DFT results

Calculations on IrRhZnGa (F-43m, No. 216) with r2SCAN meta-GGA yield a density of states within about 0.2 eV of the Fermi level of 0.237 states/eV per atom and a mean Fermi velocity of 9.472 10⁵ m/s.
Calculations on V3W3Mo2 (Immm) with vdW-DF3-opt2 yield a calculated band gap of 0.00 eV.
Calculations on a sheet of SrThBr6 (Pmma) (1 layer) with r2SCAN+D3(BJ) yield a mean distance to the nearest neighbour of 3.041 Å, a height between the outermost atoms of 9.649 Å, a lattice constant a of 4.361 Å and a lattice constant b of 9.249 Å.
With PBEsol+DMFT, we obtain for FeRh4ZnIn2 (P4/mmm, No. 123) a largest lasting moment of a d shell in the paramagnet of 3.030 μB and a largest instantaneous moment of a d shell of 3.146 μB.
Calculations on Ge replacing Sb in ordered InAs0.75Sb0.25 (P1, No. 1) (1 in 4) with MS0 yield a calculated gap between filled and empty levels of 0.000 eV.
Calculations on Si replacing Fe in L12 Fe3Pt (Pm-3m, No. 221) (1 in 24) with r2SCAN meta-GGA yield a density of states within about 0.4 eV of the Fermi level of 0.777 states/eV per atom, a spin polarisation near the Fermi level of -68.70 % and a largest spin moment on one atom of 3.008 μB.
Calculations on neutral Nb on the Cr site in a sheet of NbCr2Se6 (27-atom cell) with mBEEF yield a density of states within about 0.4 eV of the Fermi level of 0.256 states/eV per atom, a spin polarisation near the Fermi level of 7.17 % and a largest spin moment on one atom of 2.873 μB.
With EV93, we obtain for V4AuAlC2 (P-6m2, No. 187) a density of states within about 0.2 eV of the Fermi level of 0.506 states/eV per atom.
With r2SCAN meta-GGA, we obtain for the (11-20) surface of Hf4C2SbAs (P-6m2, No. 187) (6.7 Å film) a mean distance to the nearest neighbour of 2.338 Å, a distance between the film's outermost nuclei of 5.713 Å and a shortest distance between two atoms of 2.167 Å.
Calculations on the (110) surface of CsInBr3 (P-1, No. 2) (8.4 Å film) with DFT (PBEsol) yield a surface energy of 0.24 J/m2.
With HSE06 hybrid DFT, we obtain for a (11-20) film of LaFe2Si (about 8 Å thick (on the ordered crystal's own axes)) (remark: doubtful) a work function of 3.37 eV.
With PET-OMat-S (machine-learned potential), we obtain for Ru2CoNiAl4 (Cmmm, No. 65) an energy of mixing from RuCoAl2 and RuNiAl2 in the P4/mmm structure of -8.933 meV/atom.